Calculated properties

## C8H6Se2 (P21/c)
rVV10 results
remark: doubtful
electron effective mass: 2.28 mₑ